Formula, Case, Functional, Remark, C_Q (e²qQ/h) of ⁷¹Ga [MHz]
reduced-density amorphous InGaZnO4 (ρ = 4.75 g cm⁻³), "Ga atom (bonded to 5 O at 1.85 to 2.06 Å), defect-free, quenched sample 7", LAK on r2SCAN geometries, such values missed their lab check; a learned potential made the glass, 8.3